Calculated properties

[HSE06+D3] SiTe2 [P21/c]: magnetic moment per atom = 0.00 μB per atom
[HSE06+D3] AgRe8Te8Se8Cl31 [P1]: E_f = -0.65 eV atom⁻¹